r2SCAN+rVV10 gives ordered KNa0.5Li0.5Se [Ibam, #72] an a-axis hole effective mass of 1.2 m_0 and a hole eff. mass (c direction) of 1.3 m_0.

r2SCAN meta-GGA gives CaNiIO6 [P312, #149] an effective hole mass parallel to the ab plane of 3.5 m_0 and a hole eff. mass (c direction) of 10 m_0.

r2SCAN+rVV10 gives C5H6N2O2S [P-1, #2] an effective mass of holes in a direction inclined at 23° to [11−1] of 4.5 m_0, an effective hole mass along a direction 19° from the a axis of 5.6 m_0 and an effective mass of holes in a direction inclined at 7° to [111] of 11 m_0.

r2SCAN meta-GGA gives CaHfF6 [Cmme] an a-axis hole effective mass of 2.2 m_0, a hole eff. mass (c direction) of 3.7 m_0 and a b-axis hole effective mass of 6.5 m_0.

r2SCAN+U predicts that Ni2Mn3Ti(PO4)6 [P1] has a mh at 2° to the (001) plane normal of 4.8 m_0 and a hole effective mass mh* at 22° from [010] of 35 m_0.

r2SCAN+rVV10 predicts that InGa4S7 [Pmn21, #31] has an a-axis hole effective mass of 5.2 m_0 and a hole eff. mass (c direction) of 13 m_0.

r2SCAN meta-GGA predicts that Rb2LaHgF8 [P-1, #2] has a hole effective mass along a* of 23 m_0 and a hole effective mass mh* normal to the (001) plane of 34 m_0.

r2SCAN+rVV10 predicts that starkeyite (MgSO4·4H2O) has a mh at 14° to the (001) plane normal of 15 m_0, an effective hole mass along a direction 14° from the a axis of 27 m_0 and a b-axis hole effective mass of 30 m_0.

r2SCAN+rVV10 predicts that C12H12Cl4N2Pd [P-1] has an effective mass of holes in a direction inclined at 11° to [10−1] of 1.7 m_0, a hole effective mass mh* at 3° from [010] of 9.8 m_0 and an effective mass of holes in a direction inclined at 19° to [1−11] of 18 m_0.

r2SCAN meta-GGA gives La2ZnHfO6 [R-3] an effective hole mass parallel to the ab plane of 1.3 m_0 and a hole eff. mass (c direction) of 1.3 m_0.

r2SCAN+rVV10 gives Ba3CeMgS6 [R-3c, #167] an effective hole mass parallel to the ab plane of 2.0 m_0 and a hole eff. mass (c direction) of 1.8 m_0.

r2SCAN+rVV10 gives Cs2HgGeTe4 [I-42m, #121] an effective hole mass parallel to the ab plane of 0.89 m_0 and a hole eff. mass (c direction) of 0.86 m_0.

r2SCAN+rVV10 predicts that Na4Er3TmSe8 [R-3m, #166] has an effective hole mass parallel to the ab plane of 0.51 m_0 and a hole eff. mass (c direction) of 3.2 m_0.

r2SCAN+rVV10 gives Ba8P3NCl4 [R-3m] an effective hole mass parallel to the ab plane of 4.8 m_0 and a hole eff. mass (c direction) of 16 m_0.

r2SCAN+rVV10 predicts that C10H15N5O4 [P21, #4] has an a-axis hole effective mass of 3.6 m_0 and a b-axis hole effective mass of 4.1 m_0.

r2SCAN+rVV10 gives C6H6CdN8O4 [C2/c, #15] a m* of holes at 10° from the c-axis of 6.4 m_0 and an effective mass of holes at 10° to the bc-plane normal of 40 m_0.

r2SCAN meta-GGA predicts that 36H-SiC [P3m1, #156] has an effective hole mass parallel to the ab plane of 1.2 m_0 and a hole eff. mass (c direction) of 6.3 m_0. Experiment gives SiC (4H, P63mc) a hole mass of 1.75 m_e (along c, 298 K). Experiment gives SiC (6H, P63mc) a hole mass of 0.66 m_e (in the basal plane).

r2SCAN meta-GGA gives Ba2MnNpS6 [C2/m, #12] a m* of holes at 3° from the c-axis of 0.37 m_0, a b-axis hole effective mass of 0.42 m_0 and an effective mass of holes at 3° to the bc-plane normal of 0.88 m_0.

r2SCAN+U gives LiSrVF6 [P312, #149] a hole eff. mass (c direction) of 49 m_0.

r2SCAN meta-GGA predicts that AgAsOS [P21, #4] has a b-axis hole effective mass of 0.63 m_0, an effective mass of holes at 4° to the bc-plane normal of 1.1 m_0 and a m* of holes at 4° from the c-axis of 16 m_0.

r2SCAN+U predicts that ZnScCrO4 [Imma, #74] has a hole eff. mass (c direction) of 2.0 m_0, a b-axis hole effective mass of 3.9 m_0 and an a-axis hole effective mass of 6.8 m_0.

r2SCAN meta-GGA gives CmP3O9 [C2221, #20] a b-axis hole effective mass of 2.3 m_0 and an a-axis hole effective mass of 13 m_0.

r2SCAN+rVV10 gives K2AuInCl6 [P1, #1] an effective mass of holes in a direction inclined at 21° to [01−1] of 4.2 m_0, an effective mass of holes at 10° to the bc-plane normal of 5.1 m_0 and an effective mass of holes in a direction inclined at 21° to [011] of 9.7 m_0.

r2SCAN+U gives Ba4FePu3O12 [P-1, #2] an effective mass of holes in a direction inclined at 6° to [101] of 5.4 m_0, an effective mass of holes in a direction inclined at 10° to [110] of 7.3 m_0 and an effective mass of holes in a direction inclined at 10° to [011] of 22 m_0.